{"formula": "(10-1) triclinic Co₂O₁₀P₃ surface", "sg": "P-1, No. 2", "case": "top layer O, then O, P, O and Co", "xc": "r2SCAN+U", "change in distance of the outermost O atoms from the slab midplane on relaxation [angstrom]": -0.04}